Simulation summary

[SCAN+rVV10] NbScO4 (C2/c): energy difference ΔE with respect to the P-4m2 phase = -108.8 meV/atom